Simulation summary

With r²SCAN+rVV10, we obtain for Ge-doped antipolar orthorhombic Pbca ZrO₂ with 6.25% of the cation sites occupied by Ge (clamped to the polar phase's (001) plane at +2% biaxial strain, in its own lowest orientation, one quasi-random Zr30Ge2O64 cell) an effective coordination number (ECN) of Ge of 5.1, a mean bond length at Ge sites of 1.918 Å, an effective coordination number (ECN) of Zr of 6.7, a mean bond length at Zr sites of 2.162 Å, an effective coordination number (ECN) of O of 3.3 and a mean bond length at O sites of 2.139 Å.